DFT results

A Tc-for-Hf substitution in monoclinic hafnium oxide in P2₁/c, no. 14 (charge +2, spin 1/2, about C1 symmetry, nucleus: Hf with 7 O at 2.04 to 2.25 Å, 3.42 Å from the atom with the most spin) was studied in r²SCAN on HSE06 geometries (remark: hardly checked against measurements for such a metal; the isotropic part lacks core polarization), where its A_iso(¹⁷⁷Hf) equals 20.8 MHz and its axial part (A∥ − A_iso)/2 of the ¹⁷⁷Hf hyperfine tensor equals 1.68 MHz.